First-principles data

compound & symmetry & functional & result \\
\hline
monoclinic V₂MnPd₈ intermetallic & C2/m & r2SCAN & bare plasma frequency ω_pl 3.08 eV; square root of the mean-square Fermi velocity 3.01 ×10⁵ m/s; figure of merit ρ_0λ 18.8 ×10⁻¹⁶ Ω m²; minimum plasma frequency 2.89 eV; ω_p,max 3.43 eV; resistivity scaling figure of merit ρλ for the best axis 15.9 ×10⁻¹⁶ Ω m² \\
tetragonal LaCoAsN & P4/nmm & r2SCAN & bare plasma frequency ω_pl 3.21 eV; square root of the mean-square Fermi velocity 4.04 ×10⁵ m/s; figure of merit ρ_0λ 19.8 ×10⁻¹⁶ Ω m²; minimum plasma frequency 2.52 eV; ω_p,max 3.50 eV; resistivity scaling figure of merit ρλ for the best axis 16.6 ×10⁻¹⁶ Ω m² \\
hexagonal ScV₆Sn₆ intermetallic & P6/mmm & r2SCAN & bare plasma frequency ω_pl 2.03 eV; square root of the mean-square Fermi velocity 3.26 ×10⁵ m/s; figure of merit ρ_0λ 41.5 ×10⁻¹⁶ Ω m²; minimum plasma frequency 1.98 eV; ω_p,max 2.11 eV; resistivity scaling figure of merit ρλ for the best axis 35.0 ×10⁻¹⁶ Ω m² \\
NbGa2 & I41/amd & r2SCAN & bare plasma frequency ω_pl 2.53 eV; square root of the mean-square Fermi velocity 3.34 ×10⁵ m/s; figure of merit ρ_0λ 28.2 ×10⁻¹⁶ Ω m²; minimum plasma frequency 1.89 eV; ω_p,max 2.80 eV; resistivity scaling figure of merit ρλ for the best axis 24.2 ×10⁻¹⁶ Ω m² \\
K3Ga2As2 & Immm & r2SCAN+rVV10 & bare plasma frequency ω_pl 1.64 eV; square root of the mean-square Fermi velocity 3.36 ×10⁵ m/s; figure of merit ρ_0λ 65.9 ×10⁻¹⁶ Ω m²; minimum plasma frequency 0.28 eV; ω_p,max 2.14 eV; resistivity scaling figure of merit ρλ for the best axis 42.1 ×10⁻¹⁶ Ω m² \\
orthorhombic Sc₄NS₃ & Cmmm & r2SCAN & bare plasma frequency ω_pl 3.33 eV; square root of the mean-square Fermi velocity 4.27 ×10⁵ m/s; figure of merit ρ_0λ 20.0 ×10⁻¹⁶ Ω m²; minimum plasma frequency 2.94 eV; ω_p,max 3.66 eV; resistivity scaling figure of merit ρλ for the best axis 17.1 ×10⁻¹⁶ Ω m² \\
cubic EuPt₄Hg intermetallic & F-43m & r2SCAN & bare plasma frequency ω_pl 3.65 eV; square root of the mean-square Fermi velocity 3.34 ×10⁵ m/s; figure of merit ρ_0λ 13.9 ×10⁻¹⁶ Ω m² \\
orthorhombic Mg₁₄AlBi intermetallic & Amm2 & r2SCAN & bare plasma frequency ω_pl 5.03 eV; square root of the mean-square Fermi velocity 7.81 ×10⁵ m/s; figure of merit ρ_0λ 16.0 ×10⁻¹⁶ Ω m²; minimum plasma frequency 4.92 eV; ω_p,max 5.12 eV; resistivity scaling figure of merit ρλ for the best axis 15.5 ×10⁻¹⁶ Ω m² \\
cubic Ba₂PdCuZn₆ intermetallic & Fm-3m & r2SCAN & bare plasma frequency ω_pl 3.48 eV; square root of the mean-square Fermi velocity 4.27 ×10⁵ m/s; figure of merit ρ_0λ 19.3 ×10⁻¹⁶ Ω m² \\
orthorhombic yttrium aluminum antimonide (Y₅Al₂Sb₂) & Cmce & r2SCAN+rVV10 & bare plasma frequency ω_pl 1.28 eV; square root of the mean-square Fermi velocity 2.09 ×10⁵ m/s; figure of merit ρ_0λ 69.4 ×10⁻¹⁶ Ω m²; minimum plasma frequency 1.04 eV; ω_p,max 1.48 eV; resistivity scaling figure of merit ρλ for the best axis 52.0 ×10⁻¹⁶ Ω m² \\
Sr3In2Sn4 & C2/m & r2SCAN & bare plasma frequency ω_pl 1.58 eV; square root of the mean-square Fermi velocity 4.63 ×10⁵ m/s; figure of merit ρ_0λ 101 ×10⁻¹⁶ Ω m²; minimum plasma frequency 0.79 eV; ω_p,max 2.29 eV; resistivity scaling figure of merit ρλ for the best axis 56.7 ×10⁻¹⁶ Ω m² \\
tetragonal cobalt aluminum silicide (Co₅Al₄Si) & P4/mmm & r2SCAN & bare plasma frequency ω_pl 4.00 eV; square root of the mean-square Fermi velocity 4.65 ×10⁵ m/s; figure of merit ρ_0λ 15.9 ×10⁻¹⁶ Ω m²; minimum plasma frequency 3.56 eV; ω_p,max 4.20 eV; resistivity scaling figure of merit ρλ for the best axis 14.2 ×10⁻¹⁶ Ω m² \\